First-principles data

At the HSE06 hybrid DFT level, Sr2CuO2Br [R-3m] shows a calculated Eg of 4.11 eV.
At the DFT-LDA level, orthorhombic Sn₆Ge₂Te₅Se₃ [Immm, No. 71] (remark: doubtful: it includes the strain energy of another functional's geometry) shows a Sn₃GeTe₄–Sn₃GeSe₄ mixing energy (P4/mmm endmembers as reference) of 14.12 meV/atom.